First-principles data

Q: What does rev-vdW-DF2 give for the reaction Ru(tmm)(CO)3* → Ru(tmm)(CO)2* + CO* on Ru(0001) (tmm: trimethylenemethane) (remark: this method puts whole depositions too far uphill)?
A: The reaction energy E<sub>rxn</sub>, non-interacting separate adsorbates is -0.79 eV.

Q: What does rev-vdW-DF2 give for the reaction MoF2* + H* → MoF* + HF* on Mo(110) (remark: this method puts whole depositions too far uphill)?
A: The reaction energy E<sub>rxn</sub>, non-interacting separate adsorbates is 1.98 eV.